PET-OMAD-S+D3(BJ) (machine-learned potential) gives CsYCdCl6 (P312) a bulk modulus B_0 of 15 GPa. PET-OMat-S (machine-learned potential) predicts that SrLa2Se3 (P-3m1) has a bulk modulus B_0 of 55 GPa. GGA-PBEsol gives KBaSb (P63/mmc) a bulk modulus B_0 of 24 GPa. GGA-PBEsol gives SrAuZn (Imma) a bulk modulus B_0 of 63 GPa. GGA-PBEsol gives V4GeSiN2 (P-6m2) a bulk modulus B_0 of 215 GPa. PET-OMat-S+D3(BJ) (machine-learned potential) gives ZrSn3SSe7 (P3m1) a bulk modulus B_0 of 36 GPa. PET-OMAD-S (machine-learned potential) gives Cu2InBSe4 (I-4) a bulk modulus B_0 of 74 GPa. MACE-MPA-0 (machine-learned potential) predicts that Hf2CrMn3 (R-3m) has a bulk modulus B_0 of 182 GPa.